compound; symmetry; functional; remark; total magnetic moment per atom [μ_B/atom]
LuAsTe; Cmcm; GGA-PBE; -; 0.00
GeTaS4; P3m1; r2SCAN+rVV10; the magnetic order is undecided; 0.12
half-Heusler NbCoSb; -; GGA-PBEsol; -; 0.00
SrRh2B2; Fddd; r²SCAN; -; 0.00
SrYAsS; P4/mmm; r²SCAN; -; 0.00
BiHgO2Cl; Cmcm; r2SCAN+rVV10; -; 0.00
Dy2CoGa8; P4/mmm; r²SCAN; 4f moments left out; 0.00
PbLu3V4O16; I-4; r²SCAN; -; 0.00
Cs2PtI4; P4/mmm; r2SCAN+rVV10; -; 0.00
V3Pt; P4/mmm; GGA-PBE; -; 0.00
ReTeS; F-43m; r²SCAN; -; 0.00
AcI2; P-3m1; r2SCAN+rVV10; the magnetic order is undecided; 0.14
beta-PbO2; P42/mnm; r2SCAN+rVV10; -; 0.00
L12 Hf3Al; -; GGA-PBE; -; 0.00
B2S2O9; C2; r2SCAN+D4; -; 0.00
K3InV2O8; P-3m1; r²SCAN; -; 0.00
Ba2Ru2HgAs2; P4/mmm; r2SCAN+rVV10; -; 0.00
ferroelectric LiNbO3; R3c; r2SCAN+rVV10; -; 0.00
PaRu; Cmcm; GGA-PBE; -; 0.00
CsLi3O2; P-3m1; r²SCAN; -; 0.00
TiCoAs; Pnma; r²SCAN; -; 0.00
PtBe; P213; r²SCAN; -; 0.00
La2Fe2Si2C; C2/m; r²SCAN; -; 0.00
hexagonal LaBr3; P63/m; r2SCAN+rVV10; -; 0.00